With HSE06, we obtain for W on Zn's site with added H near the interface of amorphous HfO2 on amorphous InGaZn4O7 (2.7 Å into the amorphous InGaZn4O7 from interface 1) (remark: one site in one model; includes a wider rearrangement of the stack; an unsure charge correction; its depth differs with its charge; not checked against measurements) an E_b(H) referenced to H interstitial 5.8 Å inside a-InGaZn₄O₇, bound > 0, E_F = E_V of a-InGaZn₄O₇ of -0.06 eV, a H binding energy relative to interstitial H 5.8 Å into a-InGaZn₄O₇, positive if bound, E_F at midgap of a-InGaZn₄O₇ of -0.06 eV and a binding energy of H relative to interstitial H at 5.8 Å into the amorphous InGaZn₄O₇, positive for bound, E_F at the a-InGaZn₄O₇ CBM of -0.02 eV.